La3NiN (space group Pnma)
functional: PBEsol, from the Fermi surface
mean plasma frequency: 2.02 eV